Q: What does HSEsol give for a (100)-oriented surface of AgAuMn (space group I4mm, no. 107) (5.0 Å film)?
A: The magnetic moment per atom is 1.58 μB per atom.